First-principles data

We ran PBEsol on HSE06 geometries on V$_{Al}$ in wurtzite aluminium nitride (charge 0, spin 3/2, about C3v symmetry, nucleus: Al with 4 N at 1.89 to 1.91 Å, 5.94 Å from the atom with the most spin) (remark: the isotropic part lacks core polarization) and found that its isotropic ²⁷Al HFCC is 1.66 MHz and its ²⁷Al anisotropic hyperfine constant b (A∥ = a + 2b) is 0.17 MHz.

When the V$_{O}$–Ge$_{Al}$ complex in alpha-aluminum(III) oxide (R-3c) (charge -2, spin 1/2, about C1 symmetry, nucleus: Al with 5 O at 1.78 to 2.19 Å, 2.36 Å from the atom with the most spin) is calculated with HSE (remark: the isotropic part lacks core polarization), the isotropic ²⁷Al HFCC is 99.0 MHz and the ²⁷Al anisotropic hyperfine constant b (A∥ = a + 2b) is 5.90 MHz.